First-principles data

| Crystal | Space group | Method | Remark | Result |
|---|---|---|---|---|
| CsRb2SbCl6 | R3, No. 146 | r2SCAN+rVV10 | - | in-plane (ab) hole effective mass 6.4 m₀; hole effective mass along the c axis 7.0 m₀ |
| calcium fluorotitanate (CaTiF6) | C2/m, No. 12 | DFT-r2SCAN | - | modulus of the titanium nuclear quadrupole coupling e²Qq/h 0.130 MHz; maximum titanium nuclear quadrupole resonance (NQR) frequency 0.027 MHz |
| Ta5W4Fe | P4/mmm, No. 123 | DFT-r2SCAN | - | density 17.2 g/cc |
| Mg5Pd | P4/mmm, No. 123 | DFT-r2SCAN | - | 450 nm reflectance 85 %; 550 nm reflectance 85 %; 633 nm reflectance 86 %; 650 nm reflectance 86 % |
| La8Ga2Al | Immm, No. 71 | DFT-r2SCAN | - | volume-specific absorption cross-section σ_abs/V of a small sphere in H₂O (400–700 nm) 15 μm²/μm³; volume-specific absorption cross-section σ_abs/V of a small sphere in H₂O (700–1350 nm) 3.6 μm²/μm³ |
| Cu6AlSn | P-6m2, No. 187 | DFT-r2SCAN | - | Sn 5p electron count per atom (filled states) 3.3; DOS-weighted average of E − E_F over occupied Sn 5p states -4.29 eV |
| K3NpO2F5 | I41/a, No. 88 | r2SCAN+U | - | average volume of potassium atoms by Bader partitioning 19.4 Å^3; average volume of neptunium atoms by Bader partitioning 13.6 Å^3; average volume of oxygen atoms by Bader partitioning 18.2 Å^3; average volume of fluorine atoms by Bader partitioning 15.6 Å^3 |
| Y2CuGa3 | Fmmm, No. 69 | DFT-r2SCAN | - | wavelength of the reflectance dip 510 nm; reflectivity at the dip 37 % |
| Sc2Mg3Cu4 | P-3m1, No. 164 | DFT-r2SCAN | metallic, and in good metals electrons carry most of the heat | B/G ratio 2.16; longitudinal acoustic velocity 5.20 km/s; sound velocity v_T (shear mode) 2.79 km/s; v_m 3.11 km/s; Debye temperature θ_D 363 K; minimum phonon thermal conductivity 0.92 W/(m·K) |
| LiTaO3 | Pnma | DFT-r2SCAN | - | Ta 5d electron count per atom (filled states) 2.3; occupied Ta 5d band centre relative to the VBM -3.46 eV; O 2p electron count per atom (filled states) 5.0; occupied O 2p band centre relative to the VBM -1.99 eV |
| CeGd2TaO7 | Cmcm | r2SCAN+U | - | energy offset ΔE to the next same-spin valence band 2.52 eV |
| Cs2LiEuCl6 | Fm-3m | r2SCAN+rVV10 | - | volume 28.6 A^3/atom |